r²SCAN+D3(BJ) predicts that the (010) InAl2As2Sb surface in Imm2, no. 44 (6.4 Å film) (remark: doubtful: it includes the strain energy of another functional's geometry) has an E_surf of 0.85 J m⁻².
PET-OMat-S (machine-learned potential) gives the (001) C11b TaNi2 surface (7.8 Å film) an E_surf of 2.40 J m⁻².
DFT (r2SCAN) gives the (110) B2 ScRu surface in Pm-3m, no. 221 (13.6 Å film) (remark: doubtful: it includes the strain energy of another functional's geometry) an E_surf of 2.03 J m⁻².
RPBE+D3 predicts that the (11-20) Cu2InAlO4 surface in R-3m, no. 166 (7.7 Å film) (remark: doubtful: it includes the strain energy of another functional's geometry) has an E_surf of 0.93 J m⁻².
DFT (r2SCAN) gives the (100) CuBiOTe surface in P4/nmm, no. 129 (6.1 Å film) (remark: doubtful: it includes the strain energy of another functional's geometry) an E_surf of 0.45 J m⁻².
PET-OMat-S (machine-learned potential) gives the (11-20) surface of AuAg3 in R-3m (4.3 Å film) an E_surf of 0.88 J m⁻².
r²SCAN+rVV10 predicts that the (010) HgP4 surface in P2_1/c, no. 14 (15.6 Å film) has an E_surf of 0.85 J m⁻².
DFT (r2SCAN) predicts that the (11-20) TiW2CN2 surface in P-6m2, no. 187 (8.6 Å film) has an E_surf of 3.50 J m⁻².
SevenNet-l3i5 (machine-learned potential) predicts that the (10-10) hafnium mononitride surface in P6_3/mmc, no. 194 (10.8 Å film) has an E_surf of 1.92 J m⁻².
optB88-vdW gives the (100) kesterite Ag2ZnSiSe4 surface (9.0 Å film) (remark: doubtful: it includes the strain energy of another functional's geometry) an E_surf of 0.59 J m⁻².
PET-OMat-S (machine-learned potential) predicts that the (010) SrGa2Al2 surface in C2/m, no. 12 (4.4 Å film) has an E_surf of 0.71 J m⁻².
DFT (PBEsol) predicts that the (11-20) ordered PbS0.5Se0.5 surface in R-3m, no. 166 (6.5 Å film) (remark: doubtful: it includes the strain energy of another functional's geometry) has an E_surf of 0.71 J m⁻².
DFT (LDA) predicts that the (11-20) ordered HgS0.5Se0.5 surface in P3m1, no. 156 (6.4 Å film) (remark: doubtful: it includes the strain energy of another functional's geometry) has an E_surf of 0.29 J m⁻².
PET-MAD-S 1.6 (machine-learned potential) gives the (11-20) HfSiC2 surface in R3m, no. 160 (9.8 Å film) an E_surf of 1.51 J m⁻².
r²SCAN+rVV10 gives the (100) Hf3C2N surface in C2/m, no. 12 (6.8 Å film) (remark: doubtful: it includes the strain energy of another functional's geometry) an E_surf of 2.00 J m⁻².
DFT (PBE) predicts that the (100) surface of HfWTe8 in P422 (19.8 Å film) has an E_surf of 0.15 J m⁻².
PET-OMAD-S (machine-learned potential) predicts that the (100) surface of Pb2Be2MgS5 in C2/m (6.4 Å film) has an E_surf of 0.12 J m⁻².
PET-OMAD-S+D3(BJ) (machine-learned potential) gives the (10-10) ordered Sc0.5Ga0.5N surface in R-3m, no. 166 (5.4 Å film) an E_surf of 2.31 J m⁻².
DFT (LDA) gives the (001) rock-salt silver(I) chloride surface (14.0 Å film) (remark: doubtful: it includes the strain energy of another functional's geometry) an E_surf of 0.40 J m⁻².
MACE-MPA-0 (machine-learned potential) gives the (010) monoclinic hafnia surface in P2_1/c, no. 14 (10.4 Å film) an E_surf of 2.38 J m⁻².
DFT (PBE) gives the (110) surface of AuCdSb in F-43m (4.7 Å film) an E_surf of 0.45 J m⁻².
PW91+U predicts that the (0001) AgCu3O2 surface in R-3m, no. 166 (12.5 Å film) (remark: doubtful: it includes the strain energy of another functional's geometry) has an E_surf of 0.31 J m⁻².
DFT (PBE) gives the (100) tantalum arsenide surface in I4_1md, no. 109 (8.6 Å film) (remark: doubtful: it includes the strain energy of another functional's geometry) an E_surf of 2.24 J m⁻².
DFT (PBEsol) gives the (10-10) NiCdSn2 surface in P-3m1, no. 164 (3.7 Å film) an E_surf of 0.83 J m⁻².